Calculated properties

compound	symmetry	theory	result
GaIn₂Y₅	#55	DFT-r2SCAN	electronic density of states at the Fermi level N(EF) 0.67 per eV per atom
La₇S	#63	DFT-r2SCAN	heat of formation -0.52 eV atom⁻¹
Ga₉LaNi₂	#191	DFT-r2SCAN	heat of formation -0.30 eV atom⁻¹
Ba₆ClI₂N₃	#164	r2SCAN+rVV10	energy above hull (E_hull) 2 meV/atom; atomisation energy per atom 4.09 eV atom⁻¹; density ρ 5.34 g/cm³; ΔEf with SOC -1.424 eV atom⁻¹